{"compound": "(101)-oriented TiO2/SiO2 superlattice in the rutile structure", "system": "alternating 1 and 3 cation layers, zero stress, space group P21, axes of the ideal rutile cell", "method": "PBEsol on r2SCAN+rVV10 geometries", "remark": "not checked against measurements", "mean Z*aa(O) [e]": -2.22, "average Born effective charge of O along the b axis [e]": -2.24, "mean Born effective charge Z*cc of O [e]": -2.37}